Computed values

Within DFT (PBEsol), In2Al2PAs3 in P3m1 is found to have a calculated minimum vertical band gap of 0.487 eV. Within DFT (PBEsol), In3P2As in P-4m2 is found to have a calculated minimum vertical band gap of 0.216 eV. Ga2BAlN3As in Pm was studied in DD-r2SCANH+SOC, where its calculated minimum vertical band gap equals 1.346 eV. Within DFT-LDA, Pb3SnSSe3 in Cm is found to have a calculated minimum vertical band gap of 0.339 eV. ordered Hg0.5Zn0.5Se in P-4m2 (at p = 3 GPa) was studied in HSE06 hybrid DFT, where its calculated minimum vertical band gap equals 1.020 eV. Within optPBE-vdW, Li2NbAsO6 in R-3 is found to have a calculated minimum vertical band gap of 2.783 eV. ordered In1.5Al0.5O3 in P-6m2 (under uniaxial strain of +0.8% in the [11-20] direction) was studied in GW (G0W0 from HSE06), where its calculated minimum vertical band gap equals 3.742 eV. stannic sulfide (SnS2) in R-3m was studied in PBEsol0, where its calculated minimum vertical band gap equals 3.114 eV. As measured, SnS2 (CdI2 type (C6), P-3m1) has a smallest direct gap of 2.88 eV (direct transition, optical absorption). Within SCAN+rVV10, AuCd2GaTe4 in I-42m (remark: doubtful: the gap is so narrow that the bands may be crossed or inverted) is found to have a calculated minimum vertical band gap of 0.059 eV. B3P2Sb in Imm2 was studied in r2SCAN meta-GGA, where its calculated minimum vertical band gap equals 0.981 eV. Within HISS, ordered Mg0.4Zn0.6S0.8Te0.2 in R3m is found to have a calculated minimum vertical band gap of 1.510 eV. tungstia (WO3) in Pbcn (under uniaxial strain of -1% in the [100] direction) was studied in HSE06 hybrid DFT, where its calculated minimum vertical band gap equals 2.689 eV, its strain energy per atom equals -0.580 meV per atom and its σ_uniaxial (tensile > 0) equals 1.232 GPa. Experiment gives unstrained WO3 (P21/c) a smallest direct gap of 3.5 eV (direct optical gap, photoelectrochemical).